First-principles data

a-InGaZnO4 (cooling rate 270 K/ps), 96 O atoms, pristine structure from quench run 6 | r²SCAN (remark: not checked against measurements; a learned potential made the glass) | mean O 1s core-level binding-energy shift in the initial-state approximation for the 7 sites coordinated by 2 Ga and 1 Zn, referenced to the mean of all O sites -0.04 eV | mean O 1s core-level binding-energy shift in the initial-state approximation for the 3 sites coordinated by 2 Ga and 2 Zn, referenced to the mean of all O sites 0.10 eV | average initial-state O 1s binding energy shift of the 4 atoms coordinated by 3 Ga, relative to the average over all O atoms 0.13 eV | mean O 1s core-level binding-energy shift in the initial-state approximation for the 8 sites coordinated by 2 In and 1 Ga, referenced to the mean of all O sites 0.05 eV | average initial-state O 1s binding energy shift of the 5 atoms coordinated by 2 In, 1 Ga and 1 Zn relative to the overall O average -0.07 eV | mean O 1s core-level binding-energy shift in the initial-state approximation for the 5 sites coordinated by 2 In and 1 Zn, referenced to the mean of all O sites -0.50 eV